crystal & symmetry & case & method & remark & surface formation energy [J m-2] \\
\hline
Pt$_{6}$Ga$_{8}$Si & R$\bar{3}$ & (0001)-oriented surface, 10.5 Å film & r2SCAN meta-GGA & - & 1.18 \\
WCoPt & Imm2 & (110)-oriented surface, 10.9 Å film & PET-OMat-S (machine-learned potential) & - & 2.16 \\
Sc$_{4}$BBrCl$_{4}$ & C2/m & (010)-oriented surface, 3.6 Å film & HSEsol & doubtful: it includes the strain energy of another functional's geometry & 0.78 \\
ordered Rb$_{0.5}$K$_{0.5}$C & Pnma & (010)-oriented surface, 11.4 Å film & SCAN+rVV10 & doubtful: it includes the strain energy of another functional's geometry & 0.33 \\
WPt5 & Cmmm & (100) surface, 7.8 Å film & WC & doubtful: it includes the strain energy of another functional's geometry & 2.64 \\
TaMo$_{3}$ & C2/m & (100)-oriented surface, 7.9 Å film & vdW-DF3-opt2 & doubtful: it includes the strain energy of another functional's geometry & 3.66 \\
RbBrF$_{2}$ & R$\bar{3}$m & (11$\bar{2}$0)-oriented surface, 9.1 Å film & DFT (PBEsol) & - & 0.13 \\
PdNi$_{3}$ & R$\bar{3}$m & (10$\bar{1}$0)-oriented surface, 5.9 Å film & HSE06 hybrid DFT & doubtful: it includes the strain energy of another functional's geometry & 1.60 \\
ordered ZnSe$_{0.5}$Te$_{0.5}$ & I$\bar{4}$2d & (110)-oriented surface, 14.5 Å film & SOGGA & doubtful: it includes the strain energy of another functional's geometry & 0.38 \\
CoAg$_{3}$Cu$_{2}$ & C2/m & (100)-oriented surface, 12.3 Å film & r2SCAN+rVV10 & doubtful: it includes the strain energy of another functional's geometry & 1.59 \\
Ba$_{2}$LaRhO$_{6}$ & Fm$\bar{3}$m & (110)-oriented surface, 6.0 Å film & r2SCAN+D3(BJ) & doubtful: it includes the strain energy of another functional's geometry & 1.17 \\
Ga$_{2}$AlNAs$_{2}$ & Cm & (010)-oriented surface, 3.7 Å film & DFT (PBEsol) & - & 0.53 \\
Y$_{4}$CuIn & P2$_{1}$/m & (010)-oriented surface, 10.4 Å film & PET-OMat-S (machine-learned potential) & - & 0.98 \\
FeNb2O6 & C2/m & (001) surface, 11.9 Å film & LDA+U & doubtful: it includes the strain energy of another functional's geometry & 1.40 \\
ordered Ba$_{0.75}$Ca$_{0.25}$ & P4/mmm & (110)-oriented surface, 6.8 Å film & PET-OMAD-S (machine-learned potential) & - & 0.24 \\
YbFe2 & P63/mmc & (10-10) surface, 8.6 Å film & DFT (PBEsol) & doubtful & 1.42 \\